Calculated properties

Within r²SCAN+rVV10, monoclinic C8H2Cl2O4Zn (#14) is found to have an electric field gradient Vzz at Zn of 5.26 ×10²¹ V/m², a quadrupole asymmetry parameter for zinc of 0.69, a Zn quadrupolar coupling constant CQ (absolute value) of 15.5 MHz and a highest pure quadrupole resonance frequency of zinc of 4.33 MHz.

Within r²SCAN+rVV10, triclinic C17H15N3OS (#2) is found to have an electric field gradient Vzz at O of 13.0 ×10²¹ V/m², a quadrupole asymmetry parameter for oxygen of 0.12, an O quadrupolar coupling constant CQ (absolute value) of 8.06 MHz, a highest pure quadrupole resonance frequency of oxygen of 2.41 MHz, an electric field gradient Vzz at S of -22.8 ×10²¹ V/m² and a quadrupole asymmetry parameter for sulfur of 0.74.

Within r2SCAN meta-GGA, Bi(CO3)F (P-62m) is found to have an electric field gradient Vzz at Bi of -11.1 ×10²¹ V/m², a quadrupole asymmetry parameter for bismuth of 0.34, a Bi quadrupolar coupling constant CQ (absolute value) of 113 MHz, a highest pure quadrupole resonance frequency of bismuth of 18.7 MHz, an electric field gradient Vzz at C of 4.10 ×10²¹ V/m² and a quadrupole asymmetry parameter for carbon of 0.12.

orthorhombic CsTl2CaCl5 (#71) was studied in r²SCAN+rVV10, where its electric field gradient Vzz at Ca equals 0.75 ×10²¹ V/m², its quadrupole asymmetry parameter for calcium equals 0.74, its Ca quadrupolar coupling constant CQ (absolute value) equals 0.738 MHz and its highest pure quadrupole resonance frequency of calcium equals 0.149 MHz.